- Sn$_3$S$_4$Se$_2$, two-dimensional structure: r2SCAN+rVV10 (remark: doubtful) E$_{vac}$ − E$_{CBM}$ 5.1 eV
- BiSbCl$_6$, two-dimensional structure: PBEsol E$_{vac}$ − E$_{CBM}$ 4.3 eV
- Mo$_2$WS$_6$, two-dimensional structure, +0.8% biaxial strain in its plane: HSE06@PBE E$_{vac}$ − E$_{CBM}$ 3.7 eV
- Bi$_2$SnTe$_4$, two-dimensional structure: r²SCAN E$_{vac}$ − E$_{CBM}$ 4.2 eV
- GeSb$_2$Te$_4$, two-dimensional structure, +1.5% biaxial strain in its plane: PBEsol (remark: doubtful) E$_{vac}$ − E$_{CBM}$ 5.0 eV
- CrVCl$_6$, two-dimensional structure, -1% uniaxial strain in its plane, at right angles to a shortest lattice vector: PBE E$_{vac}$ − E$_{CBM}$ 5.9 eV
- Ga$_2$SeS, two-dimensional structure, +4% biaxial strain in its plane: PBE (remark: doubtful) E$_{vac}$ − E$_{CBM}$ 4.5 eV
- SnSSe, sheet, -2.4% uniaxial strain along a shortest lattice vector: r²SCAN (remark: doubtful) E$_{vac}$ − E$_{CBM}$ 5.4 eV
- Bi$_2$ZnTe$_4$, two-dimensional structure, +1.2% biaxial strain in its plane: HSE06@PBE E$_{vac}$ − E$_{CBM}$ 4.3 eV
- GeGaSbTe$_4$, two-dimensional structure: rSCAN (remark: doubtful) E$_{vac}$ − E$_{CBM}$ 5.2 eV
- MoWS$_4$, two-dimensional structure: TPSS E$_{vac}$ − E$_{CBM}$ 4.0 eV
- Zr$_2$Se$_3$S$_3$, two-dimensional structure, +2% biaxial strain in its plane: PBE (remark: doubtful) E$_{vac}$ − E$_{CBM}$ 4.6 eV